DFT results

| formula | symmetry | system | method | remark | result |
|---|---|---|---|---|---|
| chalcopyrite copper gallium diselenide(110) | I4̄2d | thickness t = 5.9 Å | DFT (LDA) | - | average nearest-neighbor distance 2.337 Å; height difference between the highest and lowest nuclei in the film 4.487 Å; shortest interatomic contact 2.303 Å |
| orthorhombic HfTaNb₂N₄ | Pmm2 | neutral Hf monovacancy (V(Hf)), 32-atom cell, μi = μi(pure element) | DFT (LDA) | - | defect formation energy 3.28 eV |
| hexagonal ZrNiAl(101̄0) | P6̄2m | thickness t = 17.9 Å | DFT-r2SCAN | doubtful: it includes the strain energy of another functional's geometry | γ_surf 2.28 J/m2 |
| tetragonal WMoN₂(110) | I4mm | thickness t = 6.0 Å | DFT-PBE | - | γ_surf 1.72 J/m2 |
| triclinic BiSbSeTe₂ | P1̄ | neutral native Sb interstitial (Sbᵢ), periodic cell with 30 atoms | r²SCAN+D3(BJ) | - | largest atomic shift in the host crystal 2.697 Å |
| alpha-zirconium(112̄0) | P6₃/mmc | thickness t = 8.1 Å | DFT-PBEsol | - | average DOS within approximately ±0.2 eV of the Fermi level 1.109 states/eV per atom |
| CrMoCN | P-6m2 | (11-20) surface, 4.2 Å film | DFT-PBE | doubtful | workfunction 3.90 eV |
| trigonal InGaSe₂ | P3̄m1 | sheet, 2 layers thick | DFT-HSE06 | - | calculated E_gap 1.89 eV |
| cubic MgZnRh₄O₈ | F4̄3m | - | HSE06@PBE | - | calculated E_gap 2.58 eV |
| orthorhombic TiRuO₄(010) | Cmmm | thickness t = 6.6 Å | DFT-r2SCAN | - | γ_surf 0.63 J/m2 |
| monoclinic In₃GaSe₄ | P2₁/m | - | PBE+D3(BJ) | - | average layer-to-layer distance 8.285 Å |
| Sn₂GeS₂Se₄ | - | As dopant on a Se site (As(Se)) (site 1 of 4) in a sheet, 12.5% As-doped | DFT-PBE | doubtful | workfunction 4.63 eV |
| orthorhombic Ta₂NbCN₂(010) | Amm2 | thickness t = 4.6 Å | DFT (LDA) | - | calculated E_gap 0.00 eV |
| cubic SrLi₃ | Fm3̄m | - | PET-OMAD-S (machine-learned potential) | - | formation energy 0.07 eV atom⁻¹ |
| MgCuSn | F-43m | neutral Mg vacancy, 24-atom cell, from the pure elements | DFT-r2SCAN | doubtful | defect formation energy 1.89 eV |
| CdI2-type hafnium diselenide | - | sheet, 3 layers thick | PBE+D3(BJ) | - | valence band maximum below the vacuum level 5.44 eV |